Computed values

Crystal; System; Theory; Remark; Result
amorphous HfO2 with 6.7×10¹⁴ OH/cm²; "reaction O-H* + MoO2Cl2 → O-MoO2Cl* + HCl at a full inhibitor layer of bis(dimethylamino)dimethylsilane (bound by SiMe2(NMe2)2 + H* → SiC4H12N* + C2H7N; 1.7 per nm²), less one molecule per cell,, lateral cell area 1.19 nm², under 10 Pa of gas"; transition-state theory on r2SCAN+rVV10; "not checked against measurements; a lower path may exist; from a constrained structure, not a true saddle; includes a rearrangement of the surface; one patch of a glass that a learned potential made; the top may be a constrained point on the way into the layer; with estimated vibrations"; "Arrhenius Ea of the reaction from the adsorbed state at 400 °C 0.85 eV; log10 A (s⁻¹), reaction from the adsorbed state, 400 °C 13.2; log10 of the first-order rate constant for reaction of the adsorbed species, in s⁻¹, at 400 °C 6.8; log10 kr (reverse reaction, kr in s⁻¹) at 400 °C 10.0; log10 of the reactive sticking coefficient at 400 °C -0.3"
bare (100) face of TiN; "reaction Ru(tmm)(CO)3 → Ru(tmm)(CO)2* + CO* (Ru(tmm)(CO)3 = tricarbonyl(trimethylenemethane)ruthenium) at a full inhibitor layer of octylphosphonic acid (bound by OctPO3H2 → PC8H18O3* + ½ H2; 5.0 per nm²), lateral cell area 1.78 nm², under 10 Pa of gas"; transition-state theory on optB88-vdW//r2SCAN+rVV10; "not checked against measurements; from a constrained structure, not a true saddle; with estimated vibrations"; log10 of the first-order rate constant for reaction of the adsorbed species, in s⁻¹, at 250 °C -40.7